DFT results

Within hybrid DFT (HSE06), Pt incorporated on the Zn sublattice in cubic S3SeZn4 (P-43m) (alloy with ordered site occupancies) is found to have a distance between Pt and its nearest neighbor S in the +1 charge state of 2.35 Å, a Pt displacement from the ideal lattice site, charge state +1 of 0.04 Å, a distance between Pt and its nearest neighbor S in the 0 charge state of 2.34 Å, a Pt displacement from the ideal lattice site, charge state 0 of 0.31 Å, a distance between Pt and its nearest neighbor S in the -1 charge state of 2.28 Å and a Pt displacement from the ideal lattice site, charge state -1 of 0.72 Å.
Within rev-vdW-DF2, a 4-atom In cluster on bare InP(110) (unreacted with the surface) (remark: the same calculation in r2SCAN+rVV10 missed its lab check; the heaped form may be barely stable, or a saddle; the flat form isn't level) is found to have an energy of the non-flat (heaped or upright) geometry referenced to the flat-lying geometry of 0.89 eV.
Within DFT (r2SCAN), a Zn atom (neighbours O at 1.93, 1.97 and 2.01 Å; H at 1.65 Å; nearest metal Zn at 2.77 Å; 1.65 Å from the defect) at interstitial H (charge -1; as H on metal; nearest metals Zn at 1.6 Å, Ga at 1.7 Å, Ga at 3.5 Å, In at 3.5 Å and In at 3.6 Å) in amorphous oxide with a metal composition of In:Ga:Zn = 1:1:2 (remark: not checked against measurements; a learned potential made the glass; usually not the lowest form at this charge; without the cell's charged background, about 0.2 eV higher per unit of positive charge; with the core hole its sign may differ) is found to have a Zn 1s XPS binding energy shift (initial-state approximation) referenced to the mean of all Zn sites in the defect-free film of 0.15 eV and a Zn 1s BE shift (initial state only, same atom, defective minus pristine) of -0.07 eV.
The removal of one surface atom as AsBr3(g) on initially bare GaAs(110), after adsorbing 4.4 Br per nm² (1.35 nm² cell) was studied in rev-vdW-DF2//r²SCAN+rVV10 (remark: not checked against measurements; a rebuilt layer, which a real surface needn't reach; an upper bound), where its E_removal (easiest site found, any ligands from the surface) equals 5.70 eV.
Within RPBE//r²SCAN+rVV10, the etch step (*N)2(*NH)SiF + HF(g) → (*N)(*NH)SiF2 + *NH (HF breaking the Si-N back bond (to *N), with a neighbouring group of the surface as the proton's relay) on a-Si3N4 (NH2 areal density = 4.3 nm⁻², NH areal density = 4.3 nm⁻²) (central Si with r(Si–F) = 1.61 Å and r(Si–N) = 1.70, 1.78, 1.82 Å before reaction, scissile bond 1.82 Å, A_cell = 1.16 nm²) (remark: r2SCAN+rVV10 missed its lab check on barriers; its edge-sharing tetrahedra may be unusually reactive; one patch of a glass that a learned potential made; one site of one small amorphous model; the surface is metastable, as it has a lower form) is found to have an Ea from an intermediate of 1.09 eV, a saddle-point energy relative to the separated-reactant asymptote of 0.64 eV and a reverse barrier height of 2.32 eV.
The band of the Si-O stretch of OH bonded to Si (mixed with the bend of OH bonded to Si; motion of the slab's own bonds; the higher in wavenumber of 2 such; 3 modes per cell) at the reacting site before the step O-H* + HfCl4 → O-HfCl3* + HCl on Si0.5Ge0.5(100) with every dimer's Si capped by OH and its Ge by H, the OH groups on alternate sides of the row (cell covering 1.2 square nanometres) was studied in rev-vdW-DF2 (remark: one random arrangement of the alloy), where its intensity-weighted ⟨ν̃_harm⟩ equals 856 cm⁻¹.
Within r²SCAN on HSE06 geometries, Tc incorporated on the In sublattice in c-indium(III) oxide (charge +3, spin 1/2, on the In site with 6 O at a mean 2.19 Å, about C2 symmetry, nucleus: Tc with 6 O at 1.78 to 2.18 Å, part of the defect and with the most spin) (remark: not checked against measurements) is found to have an eQV_zz/h for the technetium-99 nucleus of -14.7 MHz.
Within LAK on r²SCAN geometries, the 36 Ga atoms in amorphous oxide with a metal composition of In:Ga:Zn = 2:3:1 (pristine structure from quench run 6) (remark: such values missed their lab check; a learned potential made the glass) is found to have an avg. ⁷¹Ga QCC magnitude (C_Q, all sites) of 17.5 MHz, a ⟨abs(C_Q)⟩ of ⁷¹Ga over the 23 sites with 4 Ga–O bonds each of 18.5 MHz and a ⟨abs(C_Q)⟩ of ⁷¹Ga over the 13 sites with 5 Ga–O bonds each of 15.7 MHz.
Within r²SCAN+rVV10, a surface Mg atom (bonded to 5 O, and to I of the adsorbate; level with the adsorbate-free surface's top heavy atom; one of 2 alike) beside intact adsorbed SiH2I2 on bare MgO(100) (coverage 0.71 per nm²) is found to have a min. Mg-O bond distance of 2.00 Å, a maximum Mg–O bond length of 2.27 Å and a r(Mg_surf–I_ads) of 3.05 Å.
A surface Al atom (bonded to 9 Al, and to O of the adsorbate; 0.3 Å above the adsorbate-free surface's top heavy atom) beside intact adsorbed iPrOH on adsorbate-free Al(111) (areal coverage of 0.91 per square nanometer) was studied in PBEsol ΔSCF on r²SCAN+rVV10 geometries (remark: its lab check passed, but had no case like this), where its binding energy of the Al 2p3/2 photoemission line (zero at the Fermi level, calibrated using one measured line) equals 73.20 eV and its ΔBE(Al 2p3/2) vs. the substrate peak equals 0.56 eV.
The reaction OH(surface) + 1/2 Br2(g) → Br(surface) + 1/2 O2(g) + 1/2 H2(g) on GaN(10-10), with one OH on each top Ga and one H on each top N, after replacing 6.1 OH per nm² by Br (0.99 nm² cell) was studied in RPBE//r²SCAN+rVV10 (remark: not checked against measurements), where its average ΔE of reaction over the coverage range from zero to the present coverage equals 1.64 eV.
Within DFT (r2SCAN), polar orthorhombic (Pca21) Hf0.5Zr0.5O2 with Zn on 3.12% of the cation sites and compensating vacancies on 1.56% of the O sites ((001) film at 0% biaxial strain, one quasi-random Zr16Hf15ZnO63 cell, uniform polarization reversal with oxygen crossing the cation planes, through Pbcm) (remark: not checked against measurements) is found to have a polarization switching barrier of 155.4 meV per formula unit, an E_reversed − E_initial (dopants fixed in place) of 0.8 meV per formula unit and a Ps = ΔP/2 along the c axis of 67.8 μC/cm².
An In atom (bonded to 6 O; 3.63 Å from the defect) at interstitial H (charge -1; as H on metal; nearest metals Ga at 1.7 Å, In at 2.3 Å, Ga at 2.9 Å, Ga at 3.2 Å and In at 3.3 Å) in amorphous In-Ga oxide (In:Ga = 3:1) was studied in LAK on r²SCAN geometries (remark: such values missed their lab check, which had only other elements; a learned potential made the glass; usually not the lowest form at this charge), where its quadrupole coupling constant C_Q of ¹¹⁵In equals 128 MHz.
the Sc-O bond-breaking reaction in wet etching of Sc silicate by aqueous H3PO4 (cluster model Sc(OH)2(H2O)-OSi(OH)3) (+3 explicit H₂O, c(etchant) = 1 mol/L, metal first coordinates the entering group, alternative to the most favorable path found) was studied in ωB97M-V/C-PCM//B3LYP-D4 (remark: this method missed its lab check; the metal has fewer neighbors than in many solids, so may react far more easily than its film; the metal may hold too few waters; ωB97M-V's barriers on metals are below measured ones; forms with a further bridge, which can be much lower, were left out), where its Gibbs energy of activation at 25 °C taken as the largest increase from the reactants or any preceding minimum equals 79.5 kJ/mol.
Within ωB97X-D3(BJ), GeCl(CH3)3 + Al(CH3)3 → Ge(CH3)4 + Al(CH3)2Cl (gas-phase ligand exchange) is found to have a newly formed Ge–C bond distance in product 1 of 1.95 Å, a MBO of the newly formed Ge–C bond in product 1 of 1.05, a Hirshfeld stockholder charge on the first product's germanium atom of 0.40 e, a length of the new aluminum–chlorine bond in the second reaction product of 2.11 Å, a Mayer bond order between the newly bonded Al and Cl atoms in the second product of 1.14 and an Al Hirshfeld charge (product 2) of 0.58 e.
Within HSE06-D3(BJ)//r²SCAN+rVV10, the reaction O-Sb(OEt)2* → O-Sb(OH)(OEt)* + CH2=CH2 (alkene elimination; following O-H* + Sb(OEt)3 → O-Sb(OEt)2* + EtOH; the grafted Sb is bonded to one O of the surface) on hydroxylated α-cristobalite SiO2(101) with 4.9 single silanols per nm² (cell cross-section 1.63 nm² parallel to the surface) (remark: not checked against measurements) is found to have a reaction energy with products at infinite separation of 1.29 eV, a reaction energy to separated products at the most favorable site found of 0.93 eV, a pre-desorption reaction energy (to adsorbed products) of 0.87 eV and a desorption energy of the volatile product of 0.42 eV.
Within HSE06 (partly with r²SCAN force constants) + T-matrix and Boltzmann transport, Pt incorporated on the In sublattice in rhombohedral indium gallium zinc oxide (R3m) (modeled as ordered, q = +1 defects at 1E20/cm³, no phonon scattering by electrons or holes) (remark: the same calculation in r2SCAN missed its lab check on dopants that give free carriers; the defect's scattering is probably a little low; the real, disordered material conducts heat much less well) is found to have a mean phonon-defect scattering rate at 0.5 THz (force-constant perturbation only) of 0.0091 ns⁻¹, a mean phonon-defect scattering rate at 1 THz (force-constant perturbation only) of 0.14 ns⁻¹, a mean phonon-defect scattering rate at 1.5 THz (force-constant perturbation only) of 0.78 ns⁻¹ and a mean phonon-defect scattering rate at 2 THz (force-constant perturbation only) of 2.7 ns⁻¹.
Ta(NMe2)5 adsorbed on fluorinated β-Ga2O3(010), with 2.9 terminal F and 8.7 bridging F per nm² (adsorbed as the whole molecule, 0.73 per square nanometre) was studied in r²SCAN+rVV10 (remark: partly dissociated, with a bond stretched by over 18%; the surface is metastable, as it has a lower form; a bond of the surface opens), where its sum of the net atomic Bader charges over the adsorbate equals 0.56 e and its adsorption-induced vacuum level shift equals -1.98 eV.
Within PBEsol on HSE06 geometries, an Al–Al defect pair (Al_Zr–Al_Zr) in HZO (Pc) (polar orthorhombic phase, Hf and Zr in alternate (001) planes, charge -1, spin 1/2, about C1 symmetry, nucleus: Hf with 7 O at 2.03 to 2.32 Å, 2.21 Å from the atom with the most spin) (remark: this charge is never the stable one) is found to have a net spin within the atom's Voronoi cell of -0.005 electrons.
Na incorporated on the Pb sublattice in clausthalite (lead(II) selenide) (using elemental reference phases for the atomic chemical potentials) was studied in hybrid DFT (HSE06) (remark: not checked against measurements), where its formation energy with the Fermi level at midgap equals -1.12 eV, its preferred defect charge q with the electron chemical potential at mid-gap equals -1 e and its formation energy E_f of the defect with charge -1 for a Fermi level at the top of the valence band equals -0.76 eV.
Within hybrid DFT (HSE06), Hg on Ti's site in tetragonal SrTiO3 (I4/mcm) (net spin 1 μB at charge +1 and 0 μB at charge 0, in a metastable form at charge +1) (remark: one charge is never the lowest (negative U); depends on the cell's size; may include a distortion of the host itself; such energies were too low in their lab check) is found to have a vertical emission energy for radiative electron capture at charge state +1 of 1.21 eV, an optical ionization energy (vertical) for electron detrapping from charge 0 of 3.26 eV, a vertical PL energy, valence band hole captured by the defect at q = 0 of 0.09 eV and a vertical excitation energy from the VBM to the defect level, initial charge state +1 of 2.14 eV.
An O atom (bonded to 1 Si at 1.60 Å and 1 Sb at 2.01 Å with an angle of 112°; bonded to the added Sb; 2.9 Å into the amorphous SiO2 from the interface at the Si face (0001) of 4H-SiC) at a Si dangling bond (backed by three O) with Sb in place of the Si (charge 0; 4.8 Å into the amorphous SiO2 from the interface at the Si face (0001) of 4H-SiC) in a stack of SiO2 on the basal planes of 4H-SiC was studied in PBEsol ΔSCF on HSE06 geometries (remark: atoms' shifts narrowly missed their lab check; one small model of the interface), where its O 1s CLS vs. the same atom with the defect absent equals -0.95 eV, its O 1s binding-energy shift excluding final-state screening, vs. the same atom with no defect equals -0.36 eV and its O 1s ΔBE, final-state part (with defect minus without, same atom) equals -0.59 eV.
the reactant complex of the gas-phase reaction Ru(C2H5)Cp(CO)2 + SiF(OH)(OSiH3)2 → Ru(OSiF(OSiH3)2)Cp(CO)2 + C2H6 (singlet; second reactant: a molecular model of a silanol beside a fluoride; surface modeled: silica) was studied in PBE0-D3(BJ)//ωB97X-D3(BJ) (remark: not checked against measurements), where its ΔH(298 K) relative to separated reactants equals -26.2 kJ/mol.
Within rev-vdW-DF2, a single Zn atom adsorbed on a suspended 2H-WS2 monolayer is found to have a favored charge state with the Fermi energy at the gap centre of 0.00 e.